Calculated properties

ZnO (space group No. 216), shear strain of +1.12% between the [001] and [110] directions; PET-OMat-S (machine-learned potential); average κL at 300 K: 51.55 W m⁻¹ K⁻¹; lattice thermal conductivity (κxx + κyy + κzz)/3 at 300 K with one isotope per element: 56.74 W m⁻¹ K⁻¹ [expt.: unstrained ZnO (P63mc): thermal conductivity = 60 W/(m K) (ceramic, 298 K, 0.5% porosity)]